| Formula | Space group | Functional | DOS within ~0.4 eV of E_F [states/eV per atom] |
|---|---|---|---|
| C54 TiSi2 | No. 70 | PBE | 0.356 |